Computed values

r2SCANh run on BaSr3Ti4O12 (I4mm) finished: net spin moment = 0.00 μB per atom
HSE06+D3 run on AgCuZnSnTe₄ (I4̄) finished: net spin moment = 0.00 μB per atom
DFT-r2SCAN run on monoclinic digallium trisulfide (Cc) finished: largest principal value of the r2SCAN BTE lattice thermal conductivity tensor at room temperature = 10.76 W/(m K)
G0W0 with spin-orbit coupling run on ordered In₀.₇₅Ga₀.₂₅N (Cm) finished: theoretical band gap = 0.83 eV
DFT-r2SCAN run on Lu2ZnS4 (Pnma) finished: optical dielectric constant calculated with r2SCAN = 5.61
phonons alone in r2SCAN, at 300 K run on Li-Sc-Mg compound LiSc₂Mg₈ (C2/m) finished: electronic mean free path ℓ at room temperature from r²SCAN, with any spin–orbit coupling correction included = 7.6 nm, phonon-limited electrical resistivity at room temperature (r2SCAN, including any spin-orbit correction) = 24.73 μΩ·cm
DFT-r2SCAN run on TiW3N4 (Pm-3m) finished: E_form = -0.31 eV atom⁻¹
DFT-HSE06 run on Li2CN2 (I4/mmm) finished: theoretical band gap = 4.87 eV
r2SCAN+U run on Ag2MgO4 (I41/amd) finished: mass density = 5.38 g/cm³, energy above the convex hull of competing phases = 119 meV atom⁻¹
r2SCAN+rVV10 run on FeSi-type RuGe finished: r2SCAN phonon thermal conductivity in the a direction at room temperature from Boltzmann transport theory = 9.19 W/(m K), b-axis lattice thermal conductivity at room temperature from the Boltzmann transport equation with r2SCAN = 9.19 W/(m K), lattice thermal conductivity along [001] at room temperature obtained by solving the BTE with r2SCAN force constants = 9.19 W/(m K), phonon MFP at 50% of cumulative κ_L at room temperature from the Boltzmann transport equation with r2SCAN = 33.2 nm, κ_L (avg., isotopically pure, 300 K, r2SCAN-BTE) = 9.60 W/(m K), four-phonon (4ph) share of scattering among the phonons responsible for heat transport at room temperature from the Peierls–Boltzmann equation in r2SCAN = 4.4 %
DFT-r2SCAN run on strontium beryllium oxide (SrBe₃O₄) (P6̄2c), (0001) face finished: surface energy = 0.96 J/m2
HSE06 with independent particles, at long wavelengths run on Ba₂CdAsP (Cmc2₁), wavelength: 589 finished: HSE06 independent-particle refractive index in the long-wavelength limit = 2.93, long-wavelength birefringence in the independent-particle approximation with HSE06 bands = 0.030